Computed values

| crystal | method | remark | result |
|---|---|---|---|
| LaRh(010) [Cmcm]/BN(110) [F-43m] interface, lattice match 2 | r2SCAN+rVV10 | this method failed a lab check: work of separation | work of separation per unit area 0.965 J/m^2 |
| B6O(01-12) [R-3m]/ZnO(11-20) [P6_3mc] interface | r2SCAN+rVV10 | - | work of separation per unit area 3.07 J/m^2; d_min (film–substrate) 1.46 Å; dipole potential step across the interface 1.17 eV |
| Fm-3m BaO(100) on Fm-3m CaO(100) | r2SCAN+rVV10 with HSE06 band edges | - | valence band offset ΔEv (positive if lower in CaO) 1.14 eV; conduction band offset ΔEc (positive if lower in CaO) -0.941 eV |
| Pb(111) [Fm-3m]/InSe(0001) [P6_3/mmc] interface | r2SCAN+rVV10 with HSE06 band edges | this method failed a lab check: a barrier's change between two metals on one substrate | φBn -0.322 eV; φBp 1.44 eV |
| Bi3Pt on amorphous ZrO2 | r²SCAN | a learned potential made the glass | metal work function after separation from the dielectric 4.00 eV; W_sep (unrelaxed) 0.163 J/m^2 |
| As2Te3(001) [C2/m]/Bi2Te2Se(0001) [R-3m] interface | r2SCAN+rVV10 | - | work of separation per unit area 0.292 J/m^2; d_min (film–substrate) 3.36 Å; dipole potential step across the interface 0.0457 eV |
| Fm-3m Ir(110) on F-43m LiZnN(110) | r2SCAN+rVV10 with HSE06 band edges | this method failed a lab check: a barrier's change between two metals on one substrate | φBn 0.884 eV; φBp 1.01 eV |
| ZrSiSe(001) [P4/nmm]/YCuO2(10-10) [P6_3/mmc] interface | r2SCAN+rVV10 | - | d_min (film–substrate) 2.46 Å; dipole potential step across the interface 1.22 eV |